Simulation summary

[r2SCAN+U] RbKUCl6 [P-31c]: average QTAIM atomic volume of Rb = 29.8 Å³, average QTAIM atomic volume of K = 22.0 Å³, average QTAIM atomic volume of U = 19.1 Å³, average QTAIM atomic volume of Cl = 37.4 Å³
[r²SCAN] AuScAs2O7 [C2]: stiffness matrix element C44 = 58.3 GPa, stiffness matrix element C55 = 61.0 GPa, stiffness matrix element C66 = 28.1 GPa, stiffness matrix element C15 = -6.6 GPa, stiffness matrix element C25 = 8.9 GPa, stiffness matrix element C35 = 22.3 GPa
[r2SCAN+U+rVV10] V3SeI7 [P1]: in-plane hole mass = 1.7 mₑ, DOS effective mass m*_DOS (holes) = 3.6 mₑ, Nv at 300 K = 1.7e+20 cm⁻³, splitting between the top valence band and the next same-spin band = 0.02 eV, energy spacing ΔE between the α- and β-spin valence-band tops = 0.17 eV
[r2SCAN shifted to the HSE06 gap] BaCuInP2 [C2/m]: b-axis refractive index at 589 nm = 3.72, refractive index n in the crystallographic c direction at λ = 589 nm = 3.98, refractive index n at 589 nm for polarisation normal to (100) = 4.66
[r2SCAN+rVV10] K3Sc3US8 [R-3m]: nearest-neighbour bond length d(Sc–S) = 2.60 Å, nearest-neighbour bond length d(U–S) = 2.70 Å, nearest-neighbour bond length d(K–S) = 3.16 Å
[r2SCAN+rVV10] Sn4SbSe3 [I4/mmm]: ωp = 3.43 eV, Fermi-surface rms average of vF = 5.94 ×10⁵ m/s, ρ0 × λ = 27.7 ×10⁻¹⁶ Ω m², smallest intraband plasma frequency = 2.54 eV, largest principal plasma frequency = 3.81 eV, ρλ along the most favorable axis = 23.2 ×10⁻¹⁶ Ω m²
[r²SCAN] Cu2SbSe4 [P-42m]: theoretical band-gap energy = 0.00 eV
[r2SCAN+rVV10] C20H12FeN8Pt [P-1]: conduction-band effective mass = 24.00 mₑ